First-principles data

gas-phase reaction Ag(thd) → Ag + thd, thd: 2,2,6,6-tetramethyl-3,5-heptanedionato / a collision-limit estimate on PBE0-D3(BJ) (remark: not checked against measurements) / upper bound on log10(k∞/s⁻¹) at 200 °C -6.8 / upper bound on log10(k∞/s⁻¹) at 300 °C -2.5 / upper bound on log10(k∞/s⁻¹) at 400 °C 0.6
wurtzite ZnO (P63mc), Na on Zn's site next to a vacancy of O, in its lowest form at each charge / DD-r²SCAN (remark: not checked against measurements) / minimum principal component of the elastic dipole tensor, charge state +1, Fermi level at the valence band maximum (positive for expansion) 10.9 eV / middle of the three eigenvalues of the elastic dipole P, charge state q = +1, Fermi level pinned at the VBM, P > 0 for expansion 13.8 eV / highest elastic dipole principal value for the defect with charge +1, Fermi level at the top of the valence band (expansion positive) 14.2 eV
amorphous InGaZnO4 (cooled at 3 K/ps), O atom (bonded to 3 In; 2.63 Å from the defect) at an O vacancy holding two H (charge +2; as one H on metal and a hydroxyl; the missing O was bonded to 2 In and 1 Ga; nearest metals Ga at 1.9 Å, In at 2.0 Å, In at 2.3 Å, Ga at 3.3 Å and Zn at 3.6 Å) / r2SCAN meta-GGA (remark: such values missed their lab check; a learned potential made the glass) / C_Q (e²qQ/h) of ¹⁷O 4.41 MHz / quadrupolar asymmetry parameter η_Q 0.46
gaseous AlH3(NH3), name: amminetrihydridoaluminium / ωB97M-V//ωB97X-D3(BJ) (remark: not checked against measurements) / vertical ionisation energy (VIE) 10.03 eV / adiabatic ionisation potential (AIP) 8.90 eV
Si(001)-(2×1):H, neutral P atom on Si's site, periodic surface cell, 2.36 nm² / r²SCAN+rVV10 (remark: this method missed its lab check) / segregation energy from layer 9 to layer 6, negative if favorable 0.01 eV / segregation energy from the ninth atomic layer to the top atomic layer, with that site's H gone to the gas as ½ H2 (negative if favourable) -0.70 eV
Si(100)-(2×1), with one H on each dimer atom, reaction Si-H* + Hf(MeCp)2Me2 → Si-Me* + HfH(MeCp)2Me (Hf(MeCp)2Me2 = dimethylbis(methylcyclopentadienyl)hafnium), 1.18 nm² cell / r²SCAN+rVV10 / Si–C separation at the saddle point for the bond that forms 2.35 Å / Hf–H separation at the saddle point for the bond that forms 1.96 Å / d_TS(Si–H) of the bond cleaved in the reaction 1.58 Å / lower bound on the magnitude of the imaginary vibrational frequency at the transition state 158 cm-1
InP (indium(III) phosphide) (F4̄3m), compressive loading in the [110] direction, uniaxial stress state / DFT (PBEsol) / true stress in compression at 0.8% strain 0.70 GPa / true stress in compression at 2% strain 1.79 GPa / true stress in compression at 4% strain 3.75 GPa / true stress in compression at 6% strain 5.84 GPa / true stress in compression at 8% strain 8.00 GPa / true stress in compression at 10% strain 10.4 GPa
bare (0001) β-Si₃N₄, surface N atom (bonded to 2 Si, and to Si of the adsorbate; 0.1 Å below the adsorbate-free surface's top heavy atom) beside reacted SiMe3(NMe2) (split into C4H11NSi (on N and Si), H (on N) and CH3 (on Si)), adsorbed at a surface density of 0.67 × 10¹⁴ per cm² / r²SCAN+rVV10 (remark: the surface is metastable, as it has a lower form; other products may be lower) / minimum N–Si bond length 1.76 Å / longest N–Si bond 1.84 Å / nitrogen–silicon bond distance to the adsorbate 1.79 Å